| crystal | symmetry | system | method | remark | result |
|---|---|---|---|---|---|
| TiV$_2$Cr | Fm$\bar{3}$m | - | HSE06 | - | density of states N(E) averaged over approximately E$_F$ ± 0.2 eV 1.289 states/eV per atom; mean magnitude of the group velocity on the Fermi surface 4.159 10⁵ m/s |
| Ta8Pt | I4/mmm | - | rSCAN | - | density of states N(E) averaged over approximately E$_F$ ± 0.2 eV 0.714 states/eV per atom |
| Mg5Zn | Amm2 | +3% biaxial strain in the (100) plane, other dimensions held | r2SCAN | - | density of states N(E) averaged over approximately E$_F$ ± 0.2 eV 0.329 states/eV per atom; elastic strain energy 11.87 meV per atom; average in-plane stress (σ$_{xx}$ + σ$_{yy}$)/2 (tensile > 0) 2.782 GPa |
| Ga$_4$AsBi$_3$ | P$\bar{4}$3m | - | TASK | - | density of states N(E) averaged over approximately E$_F$ ± 0.2 eV 0.016 states/eV per atom |
| MnAgTl$_2$Te$_4$ | I$\bar{4}$2m | - | HSE06 | - | density of states N(E) averaged over approximately E$_F$ ± 0.2 eV 0.316 states/eV per atom; spin polarization near the Fermi level -40.38 %; largest atomic spin magnetic moment 4.584 Bohr magnetons |
| molybdenum diarsenide | Cmc2$_1$ | - | SCAN | - | density of states N(E) averaged over approximately E$_F$ ± 0.2 eV 0.164 states/eV per atom |
| CoAl$_5$ | P$\bar{3}$m1 | using the PtAl$_5$ cell parameters | WC | - | density of states N(E) averaged over approximately E$_F$ ± 0.2 eV 0.494 states/eV per atom; spin polarization near the Fermi level -17.67 %; largest atomic spin magnetic moment 0.528 Bohr magnetons |
| WTi$_2$O$_6$ | C2 | - | PBEsol | - | density of states N(E) averaged over approximately E$_F$ ± 0.2 eV 0.515 states/eV per atom; spin polarization near the Fermi level -4.94 %; largest atomic spin magnetic moment 0.306 Bohr magnetons |
| Ti2ZrSe2Te4 | P3m1 | +1.6% biaxial strain in the (0001) plane, other dimensions held | rVV10 | - | density of states N(E) averaged over approximately E$_F$ ± 0.2 eV 0.743 states/eV per atom; elastic strain energy 4.783 meV per atom; average in-plane stress (σ$_{xx}$ + σ$_{yy}$)/2 (tensile > 0) 1.597 GPa |
| Pd$_5$Ag | C2/m | (001) in-plane biaxial strain of +1% | LDA | - | density of states N(E) averaged over approximately E$_F$ ± 0.2 eV 1.665 states/eV per atom; elastic strain energy 3.077 meV per atom; average in-plane stress (σ$_{xx}$ + σ$_{yy}$)/2 (tensile > 0) 3.205 GPa |
| Ca2Ir2Pb | Immm | on the lattice of Ca2Ir2Al | r2SCAN | - | density of states N(E) averaged over approximately E$_F$ ± 0.2 eV 0.407 states/eV per atom |
| Y$_4$AuZn | P4/mmm | - | HSE06 | - | density of states N(E) averaged over approximately E$_F$ ± 0.2 eV 0.922 states/eV per atom |
| MoSbBi | C2/m | - | optB88-vdW | - | density of states N(E) averaged over approximately E$_F$ ± 0.2 eV 0.530 states/eV per atom |
| FeTi$_2$Si$_2$ | P4/mbm | using the FeTi$_2$Ge$_2$ cell parameters | PBEsol | - | density of states N(E) averaged over approximately E$_F$ ± 0.2 eV 0.647 states/eV per atom; spin polarization near the Fermi level -5.07 %; largest atomic spin magnetic moment 1.268 Bohr magnetons; magnetocrystalline anisotropy per atom (positive favours an easy axis over an easy plane) -0.006 meV per atom; MAE per unit volume (positive for easy-axis anisotropy) -0.067 MJ/m³; atomic orbital magnetic moment (most magnetic element) 0.028 Bohr magnetons |
| NpOSe | P4/nmm | - | r2SCAN | doubtful: the cells may be in different spin or electronic states, so their differences needn't come from the stated change | density of states N(E) averaged over approximately E$_F$ ± 0.2 eV 0.911 states/eV per atom; spin polarization near the Fermi level 98.84 %; largest atomic spin magnetic moment 3.182 Bohr magnetons |
| Co$_4$Ga | I4/m | - | LDA | - | density of states N(E) averaged over approximately E$_F$ ± 0.2 eV 1.383 states/eV per atom; spin polarization near the Fermi level -55.66 %; polycrystalline shear modulus in the Voigt-Reuss-Hill approximation 90.83 GPa; VRH-averaged elastic modulus E 241.4 GPa; single-crystal elastic constant C11 336.4 GPa; single-crystal elastic constant C12 174.0 GPa |